DFT results

According to r2SCAN+rVV10, a substrate-free HfO2 film 8 cation layers thick, cut parallel to the (110) plane of the monoclinic P21/c crystal (4 H2O adsorbed on each surface per 38 Å² cell) (remark: not checked against measurements) has an E_rel w.r.t. monoclinic P21/c bulk and H2O(g) at 0 K of -193.7 meV per cation.
At the one-shot HSE06 on r2SCAN+rVV10 orbitals and geometries level, an isolated slab with 8 metal-atom layers built from bulk P42/nmc Hf0.5Zr0.5O2 in the (110) orientation (hkl relative to a 3.6 Å × 3.6 Å × 5.2 Å cell, alternating Hf and Zr cation planes, each surface covered with 2 H2O per 26 Å² cell) (remark: not checked against measurements; it may have no barrier to the lower form; only metastable) shows an E_rel w.r.t. monoclinic P21/c bulk and H2O(g) at 0 K of 100.0 meV per cation.